## hafnium disilicide (HfSi₂) [Cmcm], Si monovacancy (V(Si))
r2SCAN results
remark: this method missed its lab check on diffusion in compounds
energy barrier for migration in the a direction, Em: 1.55 eV
diffusion activation energy Q along the a axis, defect formation plus migration, stoichiometric composition at 300 °C: 2.18 eV
diffusion barrier along [100] with the lowest metastable state along the pathway as the energy zero: 0.83 eV
migration barrier along b: 1.77 eV
E_f + Em for diffusion along [010], stoichiometric crystal at 300 °C: 2.40 eV
Em along c: 0.36 eV

## rearranged form of bare C54-TiSi2(001), removal of one surface atom as Ti(g), 1.57 nm² cell
rev-vdW-DF2//r²SCAN+rVV10 results
remark: not checked against measurements; an upper bound
energy cost of removal at the easiest site found, with any ligands abstracted from the surface: 7.10 eV

## amorphous Ga-Zn mixed oxide with a molar Ga-to-Zn ratio of 1:2, O atom (bonded to 3 Ga; 2.84 Å from the defect) at interstitial H (charge +1; as a hydroxyl; nearest metals Zn at 2.3 Å, Ga at 2.4 Å, Ga at 2.8 Å, Zn at 3.0 Å and Zn at 3.1 Å)
HSE06 on r²SCAN geometries results
remark: such values missed their lab check; a learned potential made the glass; includes a lasting rearrangement of the glass
¹⁷O C_Q: 4.82 MHz

## pyridine adsorbed on fluorinated wurtzite ZnO(10-10), with 11.9 F per nm², coverage 0.75 per nm², intact
r²SCAN+rVV10 results
remark: the surface is metastable, as it has a lower form; a bond of the surface opens
substrate deformation energy E_def,sub: 0.74 eV
E_def(adsorbate): 0.03 eV
E_int between the deformed adsorbate and surface: -2.30 eV
non-local van der Waals contribution to the adsorption energy: -0.25 eV

## gas-phase unimolecular decomposition of the BF₂(OH₂) cation to BF(OH₂) + F⁺
ωB97M-V//ωB97X-D3(BJ) results
remark: not checked against measurements; a ligand is only loosely held, with no true bond
energy of dissociation at 0 K: 16.72 eV

## wurtzite gallium mononitride, Sb on the N site (Sb(N)), charge +1, spin 1/2, about C1 symmetry, nucleus: Ga with 4 N at 1.92 to 1.95 Å, 4.98 Å from the atom with the most spin
PBEsol on HSE06 geometries results
nuclear quadrupole coupling constant (NQCC) of gallium-69: -8.15 MHz
spin-up minus spin-down electron count in the atom's Voronoi cell: 0.007 electrons

## bare W(110), C atom (bonded to H and 2 C, and to 2 W of the surface; C-C 1.44 to 1.45 Å, C-surface W 2.56 to 2.57 Å) of intact adsorbed PhSH, coverage 0.88 per nm²
RPBE ΔSCF on r²SCAN+rVV10 geometries results
remark: not checked against measurements; at best metastable, as a reacted form is lower
core-level C 1s binding-energy shift (relative to C bonded to H and 2 C in gaseous PhSH, 1.39 and 1.39 Å from its heavy neighbours, after adding the adsorbate-free surface's work function): -0.87 eV

## clean W(110) compared with amorphous HfO₂ with an OH density of 6.7 nm⁻², initial uptake of ZrCl4 with no inhibitor, p_precursor = 10 Pa
transition-state theory on optB88-vdW//r²SCAN+rVV10 (no better than guessing on published processes) results
remark: r2SCAN+rVV10 missed its lab check on sticking probabilities; first steps on ideal surfaces, not a film's selectivity; one patch of a glass that a learned potential made; this approach missed its lab check on selectivity; uptake on HfO2 may be too high; uptake on W(110) may be too high
log10[uptake rate on W(110) / uptake rate on HfO₂] at 150 °C: 0.0
log10[uptake rate on W(110) / uptake rate on HfO₂] at 250 °C: 0.0
log10[uptake rate on W(110) / uptake rate on HfO₂] at 350 °C: 0.0